At the r2SCAN level, molybdenum diphosphide (100) [Cmc21] (7.8 Å thick layer) shows a surface formation energy of 2.43 J/m2.
According to PBEsol, GaPd2Sr2 (100) [Immm] (8.6 Å thick layer) has a surface formation energy of 0.86 J/m2.